Calculations on Ca5P8 (C2/m, No. 12) with r2SCAN+rVV10 yield a net magnetic moment μ of 0.00 Bohr magnetons per atom.